DFT results

r²SCAN run on Cu1 Ge1 Sc1 (P63mc) finished: magnitude of the Cu quadrupole coupling constant = 2.28 MHz, maximum copper nuclear quadrupole resonance (NQR) frequency = 1.14 MHz, principal EFG component V_zz at the Ge site = 5.21 ×10²¹ V/m², EFG asymmetry parameter η at the Ge site = 0.00, magnitude of the Ge quadrupole coupling constant = 24.7 MHz, maximum germanium nuclear quadrupole resonance (NQR) frequency = 4.12 MHz
r²SCAN run on Rh5 Sc2 Si2 Ti1 (P4/mbm) finished: magnitude of the Ti quadrupole coupling constant = 11.5 MHz, maximum titanium nuclear quadrupole resonance (NQR) frequency = 2.47 MHz, principal EFG component V_zz at the Si site = -1.55 ×10²¹ V/m², EFG asymmetry parameter η at the Si site = 0.03
r²SCAN run on strontium hafnium sulfide (SrHfS3) (Pmc21) finished: magnitude of the Hf quadrupole coupling constant = 642 MHz, maximum hafnium nuclear quadrupole resonance (NQR) frequency = 138 MHz
r2SCAN+rVV10 run on Bi1 Na1 Po2 (R-3m) finished: magnitude of the Bi quadrupole coupling constant = 18.4 MHz, maximum bismuth nuclear quadrupole resonance (NQR) frequency = 3.06 MHz, principal EFG component V_zz at the Po site = -1.27 ×10²¹ V/m², EFG asymmetry parameter η at the Po site = 0.00
r²SCAN run on Al1 Au1 Sc2 (P4/mmm) finished: magnitude of the Al quadrupole coupling constant = 5.58 MHz, maximum aluminum nuclear quadrupole resonance (NQR) frequency = 1.68 MHz
r²SCAN run on B1 La1 Pd1 Rh2 (P4/mmm) finished: magnitude of the B quadrupole coupling constant = 0.356 MHz, maximum boron nuclear quadrupole resonance (NQR) frequency = 0.178 MHz
r2SCAN+U run on Ca7 Mn7 O24 Sr1 Ti1 (R3m) finished: magnitude of the Ti quadrupole coupling constant = 0.755 MHz, maximum titanium nuclear quadrupole resonance (NQR) frequency = 0.162 MHz
r²SCAN run on Fe1 Ru1 Sc1 Ta1 (P4mm) finished: magnitude of the Ru quadrupole coupling constant = 15.0 MHz, maximum ruthenium nuclear quadrupole resonance (NQR) frequency = 4.49 MHz
r²SCAN run on Er2 Ga1 Ni2 (Immm) finished: magnitude of the Ga quadrupole coupling constant = 23.1 MHz, maximum gallium nuclear quadrupole resonance (NQR) frequency = 12.6 MHz
r²SCAN run on Cu1 Ni2 V1 (P4/mmm) finished: magnitude of the Ni quadrupole coupling constant = 3.91 MHz, maximum nickel nuclear quadrupole resonance (NQR) frequency = 1.95 MHz, principal EFG component V_zz at the Cu site = 1.04 ×10²¹ V/m², EFG asymmetry parameter η at the Cu site = 0.00, magnitude of the Cu quadrupole coupling constant = 5.54 MHz, maximum copper nuclear quadrupole resonance (NQR) frequency = 2.77 MHz
r²SCAN run on Ni1 Zn3 Zr2 (P63/mmc) finished: magnitude of the Ni quadrupole coupling constant = 1.94 MHz, maximum nickel nuclear quadrupole resonance (NQR) frequency = 0.969 MHz, principal EFG component V_zz at the Zn site = 2.67 ×10²¹ V/m², EFG asymmetry parameter η at the Zn site = 0.83, magnitude of the Zn quadrupole coupling constant = 7.87 MHz, maximum zinc nuclear quadrupole resonance (NQR) frequency = 2.14 MHz
r²SCAN run on barium copper sulfur fluoride (BaCuSF) (P4/nmm) finished: magnitude of the Cu quadrupole coupling constant = 8.35 MHz, maximum copper nuclear quadrupole resonance (NQR) frequency = 4.18 MHz, principal EFG component V_zz at the S site = -1.10 ×10²¹ V/m², EFG asymmetry parameter η at the S site = 0.00, magnitude of the S quadrupole coupling constant = 1.85 MHz, maximum sulfur nuclear quadrupole resonance (NQR) frequency = 0.926 MHz
r2SCAN+U run on GaCrAsO6 (P42nm) finished: magnitude of the Cr quadrupole coupling constant = 35.3 MHz, maximum chromium nuclear quadrupole resonance (NQR) frequency = 17.8 MHz, principal EFG component V_zz at the As site = -1.39 ×10²¹ V/m², EFG asymmetry parameter η at the As site = 0.18, magnitude of the As quadrupole coupling constant = 10.5 MHz, maximum arsenic nuclear quadrupole resonance (NQR) frequency = 5.26 MHz
r²SCAN run on Cr1 Nb3 S6 (P6322) finished: magnitude of the S quadrupole coupling constant = 6.11 MHz, maximum sulfur nuclear quadrupole resonance (NQR) frequency = 3.08 MHz
r²SCAN run on Ga2 Ni1 Sr2 Zn1 (Ibam) finished: magnitude of the Zn quadrupole coupling constant = 1.95 MHz, maximum zinc nuclear quadrupole resonance (NQR) frequency = 0.577 MHz, principal EFG component V_zz at the Ga site = 3.03 ×10²¹ V/m², EFG asymmetry parameter η at the Ga site = 0.17, magnitude of the Ga quadrupole coupling constant = 12.5 MHz, maximum gallium nuclear quadrupole resonance (NQR) frequency = 6.29 MHz
r²SCAN run on Pd3 V1 (P63/mmc) finished: magnitude of the Pd quadrupole coupling constant = 70.0 MHz, maximum palladium nuclear quadrupole resonance (NQR) frequency = 20.5 MHz